initially bare RuAl(110), after adsorbing 12.0 N per nm², 1.00 nm² cell by r2SCAN+rVV10 (remark: a rebuilt layer, which a real surface needn't reach; from a provisional projection; r2SCAN+rVV10's magnetism here may be an artefact) => mean N-Al ICOHP (added N bonded to 3 Al and 1 Ru, with at least one of those over 0.6 Å above it) -5.67 eV, mean N-Al bond order ICOBI (added N bonded to 3 Al and 1 Ru, with at least one of those over 0.6 Å above it) 0.60, mean N-Ru ICOHP (added N bonded to 3 Al and 1 Ru, with at least one of those over 0.6 Å above it) -3.88 eV, mean N-Ru bond order ICOBI (added N bonded to 3 Al and 1 Ru, with at least one of those over 0.6 Å above it) 0.56